V6IrAl (Pm-3) by PET-OMat-S (machine-learned potential) => G$_{VRH}$ 86.82 GPa, modulus of elasticity (Hill average) 225.2 GPa, elastic stiffness c11 340.9 GPa, elastic stiffness c12 106.7 GPa, elastic stiffness c44 70.95 GPa, Poisson's ratio (Voigt–Reuss–Hill average) 0.297
Sr2MnO3 (Immm) by DFT-HSE06 => near-Fermi-level density of states (DOS, window half-width ≈ 0.2 eV) 0.079 states/eV per atom, spin polarization around the Fermi energy -4.49 %, G$_{VRH}$ 63.14 GPa, modulus of elasticity (Hill average) 155.6 GPa, Poisson's ratio (Voigt–Reuss–Hill average) 0.232, longitudinal sound velocity v$_l$ (polycrystalline) 5.895 km/s
CaPb2SnTe4 (P4/mmm) by TPSS => calculated lowest direct band-gap energy E$_{dir}$ 0.966 eV
HfZrMoN$_3$ (hafnium zirconium molybdenum nitride) (P-6m2) by DFT-PBEsol => min. optical phonon freq. at Γ (imag. as negative) 47.76 cm-1
tetragonal perovskite barium metaplumbate, +2% biaxial strain in the (100) plane, other dimensions held by DFT-PBEsol (remark: doubtful: the gap is so narrow that the bands may be crossed or inverted) => calculated lowest direct band-gap energy E$_{dir}$ 0.120 eV
VZr$_3$Ti$_2$N$_6$ (vanadium zirconium titanium nitride) (P-3m1) by DFT-PBEsol => near-Fermi-level density of states (DOS, window half-width ≈ 0.4 eV) 0.478 states/eV per atom, G$_{VRH}$ 168.6 GPa, modulus of elasticity (Hill average) 421.4 GPa, elastic stiffness c11 481.3 GPa, elastic stiffness c12 150.7 GPa, elastic stiffness c13 197.9 GPa
Ta-Zr-Nb compound Ta$_8$ZrNb$_3$ (C2/m) by DFT-PBEsol => calculated VBM–CBM gap 0.0 eV
RuGe (ruthenium germanide) (Pm-3m) by DFT-PBEsol => near-Fermi-level density of states (DOS, window half-width ≈ 0.4 eV) 0.239 states/eV per atom, G$_{VRH}$ 82.82 GPa, modulus of elasticity (Hill average) 222.5 GPa, elastic stiffness c11 434.0 GPa, elastic stiffness c12 137.7 GPa, elastic stiffness c44 54.94 GPa
Pd4Se (P-421c), +3.6% uniaxial strain along [001], other dimensions held by DFT-PBEsol => near-Fermi-level density of states (DOS, window half-width ≈ 0.2 eV) 0.478 states/eV per atom, energy difference ΔE with respect to the unstrained lattice 11.48 meV/atom, uniaxial stress σ (positive in tension) 6.260 GPa
ruthenium dioxide (P4$_2$/mnm), +1% biaxial strain in the (110) plane by DFT-r2SCAN => near-Fermi-level density of states (DOS, window half-width ≈ 0.2 eV) 0.504 states/eV per atom, direction-averaged ω$_p$ 3.364 eV, bulk resistivity × MFP, directional mean 14.41 10⁻¹⁶ Ω m², energy difference ΔE with respect to the unstrained lattice 4.397 meV/atom, mean biaxial stress (tension positive) 6.686 GPa; vs observed: unstrained RuO2 (P42/mnm): plasma energy = 5.22 eV (Drude term of Drude-Lorentz fit, bulk)
Cu$_{10}$SnGe (copper tin germanide) (C2/m) by DFT-PBEsol => min. optical phonon freq. at Γ (imag. as negative) 70.92 cm-1
SnSi8C (R3m) by DFT-r2SCAN => near-Fermi-level density of states (DOS, window half-width ≈ 0.2 eV) 0.097 states/eV per atom
BaSrSn2Te4 (P2/m) by DFT-r2SCAN (remark: without LO-TO splitting) => highest-frequency Γ mode without LO–TO splitting 128 cm-1
Heusler InAg$_2$La by OFR2 => enthalpy of formation -0.4 eV atom⁻¹
Ca-Sc-Li-Ga compound CaScLi$_2$Ga$_2$ (P-3m1), +4.5% biaxial strain in the (0001) plane, other dimensions held by DFT-r2SCAN => min. optical phonon freq. at Γ (imag. as negative) 67.85 cm-1
BeHgMnSe3 (Imm2) by PBEsol+SOC (remark: not the ground state) => largest local spin magnetic moment μ$_{spin}$ 4.265 Bohr magnetons, max. abs. orbital moment on a single atom 0.010 Bohr magnetons
Ag$_2$GaAlO$_4$ (silver gallium aluminum oxide) (I-4) by MVS (remark: doubtful) => harmonic average of the effective mass of holes over crystal directions 2.728 mₑ
SiPtO4 (I41md) by SG4 => CBM effective mass 0.53 mₑ
BaSrSi (F-43m) by vdW-DF2 => calculated VBM–CBM gap 0.3 eV
SnPbSSe (R-3m), -1% biaxial strain in the (0001) plane by DFT-r2SCAN => min. optical phonon freq. at Γ (imag. as negative) -37.47 cm-1
Mo-Cu-Pt compound Mo$_4$Cu$_3$Pt (Fmm2), on the lattice of Mo4Ir3Pt by DFT (LDA) => near-Fermi-level density of states (DOS, window half-width ≈ 0.2 eV) 0.734 states/eV per atom
Li$_2$RbSeCl (I4mm) by DFT-r2SCAN => harmonic average of the effective mass of holes over crystal directions 1.750 mₑ
SrMnCuP$_2$ (strontium manganese copper phosphide) (I-4m2) by DFT-PBEsol (remark: not the ground state) => min. optical phonon freq. at Γ (imag. as negative) 114.5 cm-1
Mg-Sc-Pd compound MgSc$_2$Pd$_3$ (P4/mmm), at 2.5 GPa by AM05 => mean atomic volume 17 Å^3/atom